Calculations on aqueous [Ba(HO2)(OH)(H2O)6] (distorted dodecahedral, singlet, ligand bound by 1 O, protonated at O; ligand, in any protonation state: peroxide) with B3LYP-D4/C-PCM with no outer waters yield a bond distance R(Ba–O) to the ligand of 2.804 Å, a r(Ba-OH) of 2.619 Å, a shortest Ba–OH2 bond length of 2.801 Å and a longest Ba–O(aqua) distance of 3.006 Å.